Computed values

Within r²SCAN, Hf2TiAg (P4/mmm) is found to have a resistivity–mean free path product along the worst axis of 24.9 ×10⁻¹⁶ Ω m². the Hf-Zr-In compound Hf$_{3}$Zr$_{2}$In$_{2}$ (No. 12) was studied in r²SCAN, where its resistivity–mean free path product along the worst axis equals 26.0 ×10⁻¹⁶ Ω m². the Ru-Ir compound RuIr$_{2}$ (No. 164) was studied in r²SCAN, where its resistivity–mean free path product along the worst axis equals 5.43 ×10⁻¹⁶ Ω m². Within r²SCAN, CaGdNi2P2 (P63/mmc) is found to have a resistivity–mean free path product along the worst axis of 179 ×10⁻¹⁶ Ω m² and a spin polarization of the current of 3 %. the Sr-Rh-Pd-Bi compound Sr$_{2}$Rh$_{3}$PdBi$_{4}$ (No. 115) was studied in r²SCAN+rVV10, where its resistivity–mean free path product along the worst axis equals 38.7 ×10⁻¹⁶ Ω m². Within r²SCAN, the Sc-Cd compound ScCd$_{3}$ (No. 194) is found to have a resistivity–mean free path product along the worst axis of 15.2 ×10⁻¹⁶ Ω m². the Y-Pd-Au compound Y$_{2}$Pd$_{3}$Au$_{4}$ (No. 12) was studied in r²SCAN, where its resistivity–mean free path product along the worst axis equals 20.5 ×10⁻¹⁶ Ω m². Within r²SCAN+rVV10, cobalt palladium telluride (Co$_{5}$PdTe$_{12}$) (No. 12) is found to have a resistivity–mean free path product along the worst axis of 96.1 ×10⁻¹⁶ Ω m². Within r²SCAN, the Rh-Cu-Ga compound Rh$_{5}$CuGa$_{4}$ (No. 123) is found to have a resistivity–mean free path product along the worst axis of 24.8 ×10⁻¹⁶ Ω m². Within r²SCAN, the Sr-Au-Zn compound SrAu$_{4}$Zn (No. 12) is found to have a resistivity–mean free path product along the worst axis of 20.8 ×10⁻¹⁶ Ω m². Within r²SCAN, AsCeNTc (No. 129) is found to have a resistivity–mean free path product along the worst axis of 471 ×10⁻¹⁶ Ω m² and a spin polarization of the current of -4 %. Within r²SCAN, the Ta-Ag-Al compound TaAgAl$_{2}$ (No. 123) is found to have a resistivity–mean free path product along the worst axis of 19.8 ×10⁻¹⁶ Ω m². Ni2ZnP (Pnma) was studied in r²SCAN, where its resistivity–mean free path product along the worst axis equals 28.7 ×10⁻¹⁶ Ω m². Within r²SCAN, the Mg-Rh-Pd compound Mg$_{2}$RhPd (No. 123) is found to have a resistivity–mean free path product along the worst axis of 14.7 ×10⁻¹⁶ Ω m². the Fe-Ni-Pt compound FeNiPt$_{6}$ (No. 123) was studied in r²SCAN, where its resistivity–mean free path product along the worst axis equals 8.27 ×10⁻¹⁶ Ω m² and its spin polarization of the current equals 36 %. Within r²SCAN, C$_{4}$NTi$_{5}$ (No. 71) is found to have a resistivity–mean free path product along the worst axis of 20.0 ×10⁻¹⁶ Ω m².